When a vacancy–N defect pair (V<sub>O</sub>–N<sub>O</sub>) in A-lanthanum(III) oxide (defect charge 0, pair on a 4-fold O site and a 6-fold O site, point group Cs) is calculated with RPBE at r2SCAN's lattice, the mean N–La distance (defect N to 3 La neighbours) is 2.337 angstrom.